When SrBaO4 in C2/m is calculated with r2SCAN+D3(BJ)-ATM, the static dielectric constant is 13.0.

We ran PBEsol on LuMgNO in P4/mmm and found that its calculated smallest direct gap is 0.737 eV.

We ran PBEsol on tetragonal AgSi<sub>3</sub>Sr in No. 107 and found that its resistivity times mean free path, ρλ (along c) is 52.04 10⁻¹⁶ Ω m².

We ran rev-vdW-DF2 on SiBr4 in I-42m (remark: without LO-TO splitting) and found that its highest zone-center phonon is 452 cm-1.

We ran PBEsol on monoclinic ordered Mg<sub>0.5</sub>Zn<sub>0.25</sub>Cd<sub>0.25</sub>Te in No. 6 ((001) plane strained biaxially by +2.4%) and found that its calculated band gap is 1.24 eV.

When rhombohedral ordered BaS<sub>0.5</sub>Te<sub>0.5</sub> in No. 160 is calculated with r²SCAN (remark: without LO-TO splitting), the highest zone-center phonon is 183 cm-1.

When rhombohedral ordered Sr<sub>0.5</sub>Ca<sub>0.5</sub>CO<sub>3</sub> in No. 148 is calculated with BLYP, the electron effective mass is 0.79 m_e.

When orthorhombic GaLa<sub>2</sub>Rh in No. 38 is calculated with vdW-DF-cx, the density of states within about 0.2 eV of the Fermi level is 0.810 states/eV per atom and the mean Fermi velocity is 3.025 10⁵ m/s.